Computed values

Within DFT-HSE06, a Ta–N defect pair (Ta_Hf–N_O) in HfO2 (Pca21) (charge +1, spin 1/2, on the O site with 3 Hf at a mean 2.10 Å, about C1 symmetry, nucleus: O with 1 Ta at 2.14 Å and 3 Hf at 2.16 to 2.28 Å, 2.63 Å from the atom with the most spin) (remark: the electron may be partly the host's own) is found to have an isotropic ¹⁷O hyperfine coupling a of -18.0 MHz, an axial ¹⁷O hyperfine coupling b (A∥ = a + 2b) of -7.31 MHz, a quadrupole coupling eQVzz/h of ¹⁷O of -2.62 MHz, a field-gradient asymmetry η of 0.39, a net spin on the atom (in its Voronoi cell) of 0.043 electrons and a net s spin on the atom (in its PAW sphere) of 0.002 electrons.

Within DFT-HSE06, Tc replacing Zr (Tc_Zr) in monoclinic ZrO2 (charge -3, spin 1, about C1 symmetry, nucleus: O with 2 Zr at 2.02 to 2.04 Å and 1 Tc at 2.03 Å, 2.03 Å from the atom with the most spin) (remark: this charge is never the stable one; the ground state is unsure) is found to have an isotropic ¹⁷O hyperfine coupling a of -0.67 MHz, an axial ¹⁷O hyperfine coupling b (A∥ = a + 2b) of -3.79 MHz, a quadrupole coupling eQVzz/h of ¹⁷O of -1.66 MHz, a field-gradient asymmetry η of 0.67, a net spin on the atom (in its Voronoi cell) of 0.048 electrons and a net p spin on the atom (in its PAW sphere) of 0.023 electrons.

Cr replacing Al (Cr_Al) in alpha-Al2O3 (charge -2, spin 5/2, about C3 symmetry, nucleus: O with 3 Al at 1.78 to 1.87 Å, 2.5 Å from the atom with the most spin, mean of 3 alike) was studied in r2SCAN on HSE06 geometries (remark: in a test radical the isotropic part was over 25% off the all-electron value), where its isotropic ¹⁷O hyperfine coupling a equals -10.6 MHz and its axial ¹⁷O hyperfine coupling b (A∥ = a + 2b) equals -1.20 MHz.